hybrid DFT (HSE06) predicts that Zn3TlInSe6 (R3) (remark: doubtful: it includes the strain energy of another functional's geometry) has a mixing energy relative to Zn<sub>3</sub>In<sub>2</sub>Se<sub>6</sub> and Zn<sub>3</sub>Tl<sub>2</sub>Se<sub>6</sub> in the R3 structure of -1.192 meV/atom.